DFT results

1. ZnHg2Cd2Te5 (I-4m2), (1 0 0) face, thickness t = 4.5 Å: hybrid DFT (HSE06) calculated minimum direct band gap 2.200 eV
2. Sr2FeNbO6 (P21/c), neutral O vacancy (site 3 of 3), 40-atom cell, from the pure elements: r2SCAN+rVV10 (remark: not the ground state) energy of formation 4.72 eV
3. CuUGe (P-6m2), (11-20) face, thickness t = 10.2 Å: DFT-PBEsol surface energy σ 1.75 J/m^2
4. AsS (P212121): rVV10 lattice parameter a 5.633 angstrom, lattice parameter b 8.262 angstrom, cell length c 9.299 angstrom
5. Sc2Pd2Sn (R-3m), (0001) surface, 9.8 Å film: hybrid DFT (HSE06) (remark: doubtful: it includes the strain energy of another functional's geometry) surface energy σ 1.41 J/m^2
6. Sb2Ga2STeSe4 (Cm): r2SCAN+D3(BJ) mean interatomic distance between selenium and its 2 nearest neighbouring atoms 2.639 angstrom, mean interatomic distance between tellurium and its 2 nearest neighbouring atoms 2.681 angstrom
7. RbCuF3 (I4/mcm), (100) surface, 5.9 Å film: r2SCAN+SOC electron work function 5.96 eV
8. ZnCu2SiS3Se (Cm), (0 1 0) face, thickness t = 11.1 Å: DFT-PBEsol EA 4.02 eV
9. AuAg4In (P3m1), (11-20) surface, 7.4 Å film: DFT-PBEsol density of states N(E) averaged over approximately EF ± 0.2 eV 0.325 states/eV per atom
10. MnSc3S6 (R3), Hf_Sc (site 1 of 3), substituted fraction x = 1/9: r2SCAN+rVV10 (remark: doubtful: the average over energy may be far from the value at the Fermi level itself, and can even change the other way) density of states N(E) averaged over approximately EF ± 0.4 eV 0.228 states/eV per atom
11. Ag5Pt4 (I4/mmm): r2SCAN+SOC density of states N(E) averaged over approximately EF ± 0.4 eV 0.602 states/eV per atom
12. Ge4STe3 (Cm), Sb_Te (site 1 of 4), substituted fraction x = 1/12: hybrid DFT (HSE06) (remark: doubtful: it includes the strain energy of another functional's geometry) ΔE_sub 0.73 eV
13. Mg15Si (P-6m2), neutral N_i, supercell of 48 atoms, under silicon-rich conditions: optB88-vdW (remark: doubtful: it includes the strain energy of another functional's geometry) energy of formation -1.81 eV
14. ScRbS2 (R-3m), (11-20) face, thickness t = 11.4 Å: r2SCAN+D3(BJ)-ATM EA 2.32 eV
15. PtCo (P4/nmm), (0 0 1) face, thickness t = 7.2 Å: DFT (r2SCAN) electron work function 5.49 eV
16. Rh9TaPu2 (P-3m1), (0001) face, thickness t = 13.6 Å: DFT-PBEsol surface energy σ 2.03 J/m^2
17. Ni16Cu2Al27 (Cm), middle dopant–dopant configuration: mBEEF (remark: doubtful: it includes the strain energy of another functional's geometry) E(pair) − E(isolated defects) -0.003 eV
18. Al5AuRu4 (P4/mmm): rev-vdW-DF2 (remark: doubtful: it includes the strain energy of another functional's geometry) E_f -0.62 eV/atom
19. PdPt4Fe (P4/mmm), (1 0 1) face, thickness t = 10.6 Å: EAM (force field) surface energy σ 2.58 J/m^2
20. BeO (P4_2/mnm), P_O, substituted fraction x = 1/16: mTASK total spin magnetic moment of the cell 0.997 Bohr magnetons, maximum spin magnetic moment on a single atom 0.389 Bohr magnetons
21. Sc4SiTe3 (I4/mmm), Ni_Si, substituted fraction x = 1/4: hybrid DFT (HSE06) density of states N(E) averaged over approximately EF ± 0.4 eV 0.331 states/eV per atom
22. Mo2NbTa4C7 (Cm): GAM density of states N(E) averaged over approximately EF ± 0.4 eV 0.411 states/eV per atom
23. zinc-blende GaN (F-43m), Br_N, substituted fraction x = 1/16: DD-PBE0 (remark: doubtful: the moment doesn't fit the electron count, so bands are partly filled on this k-mesh) calculated maximum gap around the Fermi energy 1.101 eV, calculated electronic gap between occupied and empty levels 0.000 eV, total spin magnetic moment of the cell 1.5 Bohr magnetons, maximum spin magnetic moment on a single atom 0.044 Bohr magnetons; vs experiment: undoped GaN (cubic, F-43m): band gap = 3.23 eV (300 K)
24. RuMo2TiN4 (P-3m1), (11-20) face, thickness t = 4.3 Å: hybrid DFT (HSE06) electron work function 3.80 eV
25. Rh2ZrSc (Fm-3m), (1 1 0) face, thickness t = 9.1 Å: DFT-PBEsol electron work function 4.09 eV
26. PdTi2N (P6_3/mmc), neutral V_N, 32 atoms per supercell: DFT (r2SCAN) mean outward NN displacement Δr around the defect 0.053 angstrom, maximum change in position of a host atom 0.053 angstrom
27. VTiCrSe4 (P1), neutral vanadium on the Ti site, supercell size: 35 atoms, reference: pure elements: DFT (r2SCAN) energy of formation 0.68 eV
28. Ga4NP2As (P3m1): DFT (r2SCAN) lattice parameter a 3.735 angstrom, cell length c 12.28 angstrom, volumetric mass density 4.809 g/cm³, average distance from each atom to its closest neighbor 2.217 angstrom, shortest interatomic distance 1.948 angstrom
29. Sn6CuAu2Ni3 (P-3m1): PET-OMat-S (machine-learned potential) shear modulus (VRH average) 36.97 GPa, VRH-averaged elastic modulus E 97.82 GPa, second-order elastic constant C11 128.6 GPa, second-order elastic constant C12 74.06 GPa, second-order elastic constant C13 65.73 GPa, second-order elastic constant C33 163.4 GPa
30. Cd2RbCsP2 (P-3m1), neutral Cs_Rb, 24 atoms per supercell: GW (G0W0@r2SCAN) calculated maximum gap around the Fermi energy 0.998 eV, calculated electronic gap between occupied and empty levels 0.998 eV
31. Sr3AsSb (Pmmn), (1 0 0) face, thickness t = 9.5 Å: hybrid DFT (HSE06) calculated band gap Eg 0.84 eV
32. CdZn3S4 (Cm), (010) surface, 9.6 Å film: GAM (remark: doubtful: it includes the strain energy of another functional's geometry) surface energy σ 0.33 J/m^2